First-principles data

formula & symmetry & functional & result \\
\hline
Ca$_3$Au$_2$Bi$_2$ (111) & Cmmm, orthorhombic & r2SCAN+rVV10 & work function 3.62 eV \\
Mn$_4$Fe$_3$Al (112) & C2/m, monoclinic & DFT (r2SCAN) & surface energy γ 1.89 J m⁻² \\